Computed values

[r²SCAN] RbSr4B3O9 (Ama2): Rb rms displacement from equilibrium along a, ⟨u_a²⟩^(1/2), at 298 K = 0.101 angstrom, root-mean-square displacement of rubidium atoms along b at 298 K = 0.110 angstrom, rms displacement of Rb along c at 298 K = 0.125 angstrom, Sr rms displacement from equilibrium along a, ⟨u_a²⟩^(1/2), at 298 K = 0.088 angstrom, root-mean-square displacement of strontium atoms along b at 298 K = 0.083 angstrom, rms displacement of Sr along c at 298 K = 0.074 angstrom
[r²SCAN] InCuLa2S5 (Cmc2_1): In rms displacement from equilibrium along a, ⟨u_a²⟩^(1/2), at 298 K = 0.097 angstrom, root-mean-square displacement of indium atoms along b at 298 K = 0.091 angstrom, rms displacement of In along c at 298 K = 0.094 angstrom, S rms displacement from equilibrium along a, ⟨u_a²⟩^(1/2), at 298 K = 0.090 angstrom, root-mean-square displacement of sulfur atoms along b at 298 K = 0.086 angstrom, rms displacement of S along c at 298 K = 0.093 angstrom